Computed values

| Crystal | Space group | Functional | Net magnetic moment [μB/atom] |
|---|---|---|---|
| DyAu3Ga2 | P6/mmm | HSE | 0.8 |